DFT results

Calculations on Y2O2Te (yttrium oxytelluride) (space group No. 139) with GW (G0W0@PBE) yield a theoretical smallest direct gap of 3.386 eV.

Calculations on strontium lead titanium oxide (SrPbTi2O6) (space group No. 25) with PBE yield a longest distance from Ti to its first shell of neighbours of 2.036 Å.

Calculations on tungsten manganese cobalt phosphide (WMnCo2P2) (space group No. 31) (+2% biaxial strain in the (100) plane) with PBEsol yield a density of states within about 0.4 eV of the Fermi level of 0.729 states/eV per atom, a spin polarisation near the Fermi level of 3.63 %, a largest spin moment on one atom of 2.783 μB, an energy relative to the unstrained cell of 7.848 meV/atom and a mean in-plane stress, positive in tension of 5.501 GPa.

Calculations on ordered CdSe0.5Te0.5 (space group No. 160) with SCAN yield a volume of 31 Å³/atom.

With PBE, we obtain for Os2MgZn4Ga intermetallic (space group No. 166) a volume of 15 Å³/atom.

Calculations on ordered CdSn0.5Si0.25Ge0.25O3 (space group No. 148) with RPBE yield an electron effective mass of 0.17 m_e.

Calculations on ordered Cd2Bi3I0.5Cl0.5 (space group No. 5) with HSE06 yield a theoretical band gap of 0.8 eV.

With LDA, we obtain for Zn2GeHfO6 (space group R3) (remark: doubtful: it includes the strain energy of another functional's geometry) a formation energy of -2.4 eV/atom.

Calculations on ordered Cd0.5Zn0.5S (space group No. 115) with PBE+D4+SOC yield a volume of 22 Å³/atom.

With PET-OMAD-S (machine-learned potential), we obtain for Nb4C3N (space group No. 221) a formation energy of -0.8 eV/atom.

With PBE, we obtain for anatase-type tin dioxide a lowest optical phonon at the zone centre (negative if imaginary) of 141.6 cm⁻¹, a mean electronic relative permittivity of 4.311 and a long-wavelength refractive index (mean over directions) of 2.076. When SnO2 (P42/mnm) is measured, the refractive index is 1.997 (at 589 nm). When SnO2 (rutile, P42/mnm) is measured, the electronic permittivity is 3.92 (low temperature).

With HSE06@PBE, we obtain for Hf2GeSiO8 (space group I-4) (-0.8% biaxial strain in the (001) plane) a theoretical band gap of 6.6 eV.

Calculations on NaLiSbNbS6 (space group No. 146) (+3% uniaxial strain along [0001]) with PET-OMAD-S (machine-learned potential) yield a volume of 25 Å³/atom.

Calculations on tantalum molybdenum selenide (TaMoSe4) (space group No. 164) with vdW-DF yield a density of states within about 0.4 eV of the Fermi level of 0.351 states/eV per atom.

Calculations on ordered W0.5Mo0.5O3 (space group No. 25) with PBE (remark: doubtful: the gap is so narrow that the bands may be inverted) yield a hole mass (harmonic mean over directions) of 1.665 m_e.

Calculations on Ag2CuSn intermetallic (space group No. 25) (-2% biaxial strain in the (001) plane) with MACE-MPA-0 (machine-learned potential) yield an energy relative to the unstrained cell of 3.910 meV/atom and a mean in-plane stress, positive in tension of -1.773 GPa.